Simulation summary

When a sheet of In2TeSe (-1% biaxial strain in its plane) is calculated with PET-OMat-S (machine-learned potential), the energy relative to the unstrained structure is 1.452 meV atom⁻¹ and the avg. in-plane σ2D (tension > 0) is -0.599 N/m.
When a 2D form of In6Se5S (uniaxial strain of -2% parallel to the shortest primitive vector) is calculated with PBEsol, the energy relative to the unstrained structure is 2.267 meV atom⁻¹ and the σ2D (uniaxial, tensile positive) is -1.082 N/m.